Calculated properties

Formula  Space group  System  Functional  Remark  Static εr  experiment
monoclinic CClLaN2  P21/m, no. 11  -  r2SCAN  -  14  -
scheelite-type O4PbW  I41/a, no. 88  initial space group C2/c  PBEsol  -  23  static permittivity 21.4 (ceramic, microwave frequency)
monoclinic BiKO2  C2/c, no. 15  +2% (010) biaxial strain  PBEsol  -  15  -
ZrGeC2  P3m1  -  PBEsol  doubtful  22  -
BaO2  Immm  -  LDA  -  12  BaO2 (C11, I4/mmm): static permittivity 10.7 (at 2 MHz)
alpha-TeO2  P41212  +1.2% uniaxial strain along [100]  PBEsol  -  26  unstrained TeO2 (P41212): static permittivity 23.44 (single crystal)
scheelite LuNbO4  I41/a, no. 88  -  PBEsol  -  23  LuNbO4 (C2/c): static permittivity 17.4 (ceramic, microwave frequency (GHz))
Ca6HfO8  Fm-3m  -  PBEsol  -  14  -